## ScAuSn [P6₃mc, #186], (101̄0) surface plane, 15.7 Å thick film
GAM results
WF: 4.36 eV

## Ba₂AgAuAs₂ [P6̄m2, #187]
DFT-HSE06 results
density of electronic states g(E) within roughly 0.2 eV on either side of the Fermi level: 0.015 states/eV per atom

## Ni₄AgAl₅ [P4/mmm, #123]
r2SCAN+rVV10 results
density of electronic states g(E) within roughly 0.2 eV on either side of the Fermi level: 0.356 states/eV per atom

## Zr₃TiN₄ [I4/mmm, #139]
DFT-r2SCAN results
enthalpy of formation: -1.90 eV atom⁻¹

## Au₂Ag₇InSn₂ [P3m1, #156], neutral missing Au atom (VAu) (next to 6 Ag and 6 Au), cell size N_atoms = 48
DFT-HSE06 results
density of electronic states g(E) within roughly 0.4 eV on either side of the Fermi level: 0.270 states/eV per atom

## ErOs₂Si₂ [I4/mmm, #139], (100) surface plane, 4.1 Å thick film
DFT-PBEsol results
specific surface energy: 2.42 J/m2

## Pb₂SSe [P4/nmm, #129], (001) surface plane, 12.3 Å thick film
HSE03 results
CBM depth below vacuum: 3.19 eV

## Cs2Te3 [Cmc21], (110) surface, 13.7 Å film
HSE06@PBE results
calculated energy gap: 1.46 eV